Simulation summary

a-InGaZnO4, Zn atom (bonded to 4 O; 3.81 Å from the defect) at an O vacancy (charge 0; the missing O was bonded to 3 In; nearest metals In at 1.7 Å, In at 1.8 Å, In at 2.1 Å, Zn at 3.1 Å and In at 3.2 Å)
functional: LAK on r²SCAN geometries
remark: such values missed their lab check; a learned potential made the glass
C_Q(⁶⁷Zn): 22.5 MHz